[DFT (PBEsol)] RuPt8 (110) (space group I4/mmm), 17.6 Å thick: surface energy γ = 2.1 J m-2